Calculated properties

Q: What does DFT-r2SCAN give for a substitutional rhenium impurity at the molybdenum site (ReMo) in intermetallic MoAl5 (C2/c, no. 15) (1-in-6 replacement)?
A: The lattice parameter a is 8.468 Å, the cell parameter along the b axis is 4.889 Å, the c-axis lattice parameter is 9.180 Å, the mean dopant–neighbour distance over the 12 closest atoms is 2.759 Å and the per-atom volume change ΔV/V_0 is -0.557 %.

Task: estimate the vdW-DF-cx result for TaMo2Si2C5 (P3m1).
Answer: density of states N(E) averaged over approximately E_F ± 0.4 eV 0.505 states/eV per atom